We ran DFT-PBEsol on Si6CSnGe4 (space group Cm) and found that its density of states N(E) averaged over approximately E$_F$ ± 0.4 eV is 0.133 states/eV per atom.